compound	symmetry	theory	remark	formation energy [eV/atom]
BeZnCdTe₃	Cc, no. 9	PBE	doubtful: it includes the strain energy of another functional's geometry	-0.40